Within DFT-PBEsol, YScAl₃N₅ in Imm2 is found to have a directional harmonic mean hole mass ⟨1/mh*⟩⁻¹ of 0.411 m_e.
Within MACE-MPA-0 (machine-learned potential), NaCdSb(010) surface in Pnma (9.4 Å film) is found to have a γ_surf of 0.39 J m⁻².
scheelite HfGeO₄ was studied in DFT-r2SCAN (remark: doubtful: it includes the strain energy of another functional's geometry), where its formation energy equals -2.83 eV/atom.
InGa2N3 in Cm was studied in DFT (LDA) (remark: doubtful: it includes the strain energy of another functional's geometry), where its formation energy equals -0.55 eV/atom.